Calculations on GeO8SnZr2 (Immm, no. 71) with SevenNet-l3i5 (machine-learned potential) (remark: doubtful: the cell and its end members may not have kept one structure) yield a formation energy referenced to the Cmmm phases of ZrSnO4 and ZrGeO4 of 1.745 meV/atom.